Compound, Symmetry, Theory, S-wave velocity of the polycrystalline material [km/s], Debye temperature ΘD from the average sound velocity [K]
tetragonal CsRbSb2Sr2, P4mm, DFT (PBEsol), 1.334, 124.7
triclinic CdHgS3SeZn2, P1, MACE-MPA-0 (machine-learned potential), 1.900, 219.8
Rb2KNaPb4Sb4, Cm, PET-MAD-S 1.6+D3(BJ) (machine-learned potential), 1.527, 151.7
tetragonal AgAl3Fe2, P4/mmm, DFT (PBEsol), 3.384, 478.7